Compound, Case, Method, Remark, "Al 2p BE (vs. EF, calibrated to one measured line) [eV]"
"metal-insulator-metal stack (amorphous Al₂O₃, TaN(001) electrodes)", Al atom (bonded to 4 O at 1.75 to 1.85 Å; 3.4 Å into the amorphous Al2O3 from the electrode's outer plane) in a stack, PBEsol ΔSCF on r2SCAN geometries, "atoms' shifts narrowly missed their lab check; one small model of the interface; the stack has a lower, rebuilt form; the oxide's binding energies are probably too high", 76.15